Simulation summary

formula, system, theory, remark, hole capture cross section by direct multiphonon emission at room temperature for the defect in charge state +1 [cm²]
alpha-gallium(III) nitride, "beryllium–vacancy defect pair (BeGa–VN), spin state with total moment 0 μB for defect charge +2 and 1 μB for defect charge +1", HISS + one-dimensional multiphonon theory with HSE06 coupling, "one charge is never the lowest (negative U); such values missed their lab check badly, and real capture can be far faster", 5.9e-19